{"compound": "TiN(111), with a full layer of NH in the places of the next N versus amorphous HfO2 with 6.7 OH per nm²", "system": "initial uptake of tetrakis(dimethylamido)hafnium after the inhibitor butanethiol (100 Pa; a full layer wherever it stays), precursor at 10 Pa", "method": "transition-state theory on r2SCAN+rVV10 (no better than guessing on published processes)", "remark": "this method missed its lab check on sticking probabilities; first steps on ideal surfaces, not a film's selectivity; one patch of a glass that a learned potential made; the limits are for a further step that takes 1 s or no time; this approach missed its lab check on selectivity; uptake on HfO2 may be too low", "lower limit of log10 of the uptake rate on NH-covered TiN over that on HfO2 (150 °C)": -7.2, "lower limit of log10 of the uptake rate on NH-covered TiN over that on HfO2 (250 °C)": -7.5, "upper limit of log10 of the uptake rate on NH-covered TiN over that on HfO2 (150 °C)": -2.9, "upper limit of log10 of the uptake rate on NH-covered TiN over that on HfO2 (250 °C)": -1.8}